Computed values

Crystal & Symmetry & Case & Method & Remark & Transverse orbital magnetoresistance Δρ/ρ at Bλ = 100 T nm (averaged over three axes) [%] & Transverse orbital magnetoresistance Δρ/ρ at Bλ = 1000 T nm (averaged over three axes) [%] & Longitudinal orbital MR ratio [ρ(B) − ρ(0)]/ρ(0) at Bℓ = 100 T nm, three-axis mean [%] & Longitudinal orbital MR ratio [ρ(B) − ρ(0)]/ρ(0) at Bℓ = 1000 T nm, three-axis mean [%] \\
\hline
YRh$_3$ & P6$_3$/mmc, hexagonal & DFT-r2SCAN optimised crystal structure & HSE06 + Boltzmann transport with a constant mean free path & not checked against measurements & 3.6 & 66 & 1.3 & 16 \\
TiPdGe & P$\bar{6}$2m, hexagonal & DFT-r2SCAN optimised crystal structure & PBEsol + Boltzmann transport with a constant mean free path & not checked against measurements & 2.0 & 74 & 0.70 & 14 \\